Calculated properties

| compound | space group | case | method | result |
|---|---|---|---|---|
| HfO₂ (hafnium oxide) | - | O primary knock-on atom (PKA), monoclinic baddeleyite lattice (a < b < c, β = 99°), recoil atom with 3-fold Hf coordination, simulation box of 192 atoms at 0 K, initial velocity roughly 3° from [100] and 34° from the vector to a bonded neighbor, along a line passing 1.1 Å from the O atom 2.8 Å in front | r2SCAN molecular dynamics | greatest distance of the primary recoil atom from its original site for an initial kinetic energy of 29.7 eV 5.02 Å |
| BN | F-43m | recoiling N atom, bonded to 4 B, 184-atom cell at 0 K, kicked along [0.75 0.4 1], 54° from pointing at a bonded neighbour, on a line that passes 0.9 Å from the N atom 2.4 Å ahead | r2SCAN molecular dynamics | greatest distance of the primary recoil atom from its original site for an initial kinetic energy of 11.9 eV 0.99 Å; greatest distance of the primary recoil atom from its original site for an initial kinetic energy of 17.2 eV 1.25 Å; greatest distance of the primary recoil atom from its original site for an initial kinetic energy of 20.6 eV 1.42 Å; greatest distance of the primary recoil atom from its original site for an initial kinetic energy of 24.8 eV 2.44 Å; greatest distance of the primary recoil atom from its original site for an initial kinetic energy of 29.7 eV 2.63 Å; greatest distance of the primary recoil atom from its original site for an initial kinetic energy of 32.6 eV 2.77 Å |
| GaSb | F-43m | recoiling Sb atom, bonded to 4 Ga, 144-atom cell at 0 K, kicked along [1 0.08 0.09], 55° from pointing at a bonded neighbour, on a line that passes 1.6 Å from the Ga atom 4.8 Å ahead | r2SCAN molecular dynamics | greatest distance of the primary recoil atom from its original site for an initial kinetic energy of 15.7 eV 5.78 Å; greatest distance of the primary recoil atom from its original site for an initial kinetic energy of 17.2 eV 6.10 Å |
| InP (indium phosphide) | #216 | P primary knock-on atom (PKA), 4-fold coordinated by In, 144 atoms in the cell, 0 K, knock-on direction ≈3° from [110] and 33° from an outward bond vector, P atom 4.2 Å ahead and 0.2 Å off that line | r2SCAN molecular dynamics | greatest distance of the primary recoil atom from its original site for an initial kinetic energy of 6.91 eV 2.21 Å; greatest distance of the primary recoil atom from its original site for an initial kinetic energy of 8.29 eV 2.46 Å; greatest distance of the primary recoil atom from its original site for an initial kinetic energy of 9.95 eV 2.71 Å; greatest distance of the primary recoil atom from its original site for an initial kinetic energy of 11.9 eV 3.26 Å; greatest distance of the primary recoil atom from its original site for an initial kinetic energy of 14.3 eV 4.50 Å; greatest distance of the primary recoil atom from its original site for an initial kinetic energy of 17.2 eV 6.88 Å |
| GaP (gallium phosphide) | #216 | Ga primary knock-on atom (PKA), struck atom bonded to 4 P, 144 atoms per cell, 0 K, momentum transfer along [-1 0.15 0.55], 46° off the direction to a bonded atom, P lying 4.4 Å downrange at a lateral offset of 1.1 Å | r2SCAN molecular dynamics | greatest distance of the primary recoil atom from its original site for an initial kinetic energy of 20.6 eV 5.40 Å; greatest distance of the primary recoil atom from its original site for an initial kinetic energy of 24.8 eV 5.91 Å; greatest distance of the primary recoil atom from its original site for an initial kinetic energy of 27.1 eV 6.65 Å; greatest distance of the primary recoil atom from its original site for an initial kinetic energy of 29.7 eV 7.13 Å |
| WSe₂ (tungsten selenide) | - | Se primary knock-on atom (PKA), 2H polytype, 3-fold W-coordinated, 150-atom supercell at 0 K, r2SCAN+rVV10 lattice constants, recoil along [-0.18 -0.82 1 0.12], 50° from the nearest bond direction, impact parameter 0.8 Å to the W atom 4.1 Å ahead | r2SCAN molecular dynamics | greatest distance of the primary recoil atom from its original site for an initial kinetic energy of 6.91 eV 1.20 Å; greatest distance of the primary recoil atom from its original site for an initial kinetic energy of 9.95 eV 1.52 Å; greatest distance of the primary recoil atom from its original site for an initial kinetic energy of 14.3 eV 2.02 Å; greatest distance of the primary recoil atom from its original site for an initial kinetic energy of 17.2 eV 2.34 Å; greatest distance of the primary recoil atom from its original site for an initial kinetic energy of 20.6 eV 2.61 Å; greatest distance of the primary recoil atom from its original site for an initial kinetic energy of 24.8 eV 2.81 Å |